DFT results

[PET-OMat-S (machine-learned potential)] NiN2S2 (C2/m), V_N⁰, pure-element reservoirs, 35-atom supercell (remark: doubtful: it includes the strain energy of another functional's geometry): E_form = 2.2 eV
[r2SCAN+D3(BJ)] Ga8TeSe6S (P3m1), neutral Ga vacancy (site 2 of 8), 48-atom cell, from the pure elements: E_form = 2.6 eV
[DFT (r2SCAN)] ZrFeRhGa (F-43m), Zr_Ga⁰, pure-element reservoirs, 32-atom supercell: E_form = 1.3 eV
[SevenNet-l3i5 (machine-learned potential)] MgTi4O8 (I-4m2), Mg_Ti⁰, pure-element reservoirs, 26-atom supercell: E_form = 0.3 eV
[N12] CsRbHOCl (Cm), V_Cl⁰, pure-element reservoirs, 30-atom supercell (remark: doubtful: it includes the strain energy of another functional's geometry): E_form = 4.4 eV
[DFT (PBEsol)] RaCoO6At (P312), V_O⁰, pure-element reservoirs, 27-atom supercell (remark: doubtful: the cell isn't fully relaxed): E_form = 1.3 eV
[SevenNet-0+D3(BJ) (machine-learned potential)] YSc2InN4 (Cmmm), V_In⁰, pure-element reservoirs, 32-atom supercell: E_form = 4.2 eV
[DFT (LDA)] BaPtIn5 (P4/mmm), Pt_In⁰ (3-fold site), pure-element reservoirs, 28-atom supercell (remark: doubtful: it includes the strain energy of another functional's geometry): E_form = 0.8 eV
[hybrid DFT (HSE06)] Ti5Si3N (P63/mcm), V_Ti⁰ (17-fold site), pure-element reservoirs, 36-atom supercell (remark: doubtful: it includes the strain energy of another functional's geometry): E_form = 4.6 eV
[MACE-MPA-0 (machine-learned potential)] Nb5S2 (I4/mmm), V_Nb⁰ (4-fold site), 35-site supercell, μ_Nb at the Nb-rich limit: E_form = 1.5 eV
[r2SCAN+rVV10+SOC] TiSn2PtSe8 (P2/m), neutral Se vacancy (next to 2 Sn and 1 Ti), 24-atom cell, from the pure elements (remark: doubtful: it includes the strain energy of another functional's geometry): E_form = 1.3 eV
[DFT (r2SCAN)] MgZr2Pd9 (P4/mmm), V_Zr⁰, pure-element reservoirs, 24-atom supercell: E_form = 5.2 eV
[DFT (PBEsol)] AcScTeO6 (P312), neutral Sc interstitial, 27-atom cell, from the pure elements: E_form = -2.8 eV
[DFT (r2SCAN)] NbPdCu4 (F-43m), V_Cu⁰, pure-element reservoirs, 24-atom supercell: E_form = 0.9 eV
[DFT (r2SCAN)] Cd3HgSe2Te2 (Amm2), V_Se⁰ (next to 2 Cd and 2 Hg), pure-element reservoirs, 32-atom supercell: E_form = 1.9 eV
[r2SCAN-L] InAl5N3P3 (P3m1), N_i⁰, pure-element reservoirs, 48-atom supercell (remark: doubtful: it includes the strain energy of another functional's geometry): E_form = -0.8 eV
[DFT (PBEsol)] marcasite FeS2 (Pnnm), neutral S vacancy, 24-atom cell, Fe-rich: E_form = 2.4 eV
[DFT (PBEsol)] Y8SbAs3Te4 (R-3m), H_i⁰, pure-element reservoirs, 32-atom supercell: E_form = 0.0 eV
[DFT (r2SCAN)] CsLiMnTe2 (I-4m2), neutral Mn interstitial, 45-atom cell, from the pure elements (remark: not the ground state): E_form = 2.2 eV
[DFT (PBEsol)] ZrCuSiP (P4/nmm), V_Si⁰, pure-element reservoirs, 32-atom supercell: E_form = 2.1 eV
[r2SCAN+SOC] ZrPdSi (Pnma), Si_Pd⁰, pure-element reservoirs, 24-atom supercell (remark: doubtful: it includes the strain energy of another functional's geometry): E_form = 1.7 eV
[DFT (PBEsol)] Au4Ag3Al (P4/mmm), V_Au⁰ (12-fold site), pure-element reservoirs, 32-atom supercell: E_form = 1.0 eV
[DFT (r2SCAN)] spinel SnGe2N4, V_Sn⁰, pure-element reservoirs, 28-atom supercell: E_form = 7.6 eV
[hybrid DFT (HSE06)] Cu2O3 (Cmmm), neutral Cu vacancy (site 2 of 3), 30-atom cell, Cu-rich (remark: doubtful: it includes the strain energy of another functional's geometry): E_form = 4.2 eV